Calculated properties

1. Zn at the Cu Σ11 (332) symmetric tilt GB with [1-10] tilt axis (fcc), one solute atom per 1.20 nm²: r²SCAN (remark: not checked against measurements) surface segregation energy from a substitutional site in bulk Cu, solute at its most stable site on either fracture surface (negative if bound) -0.28 eV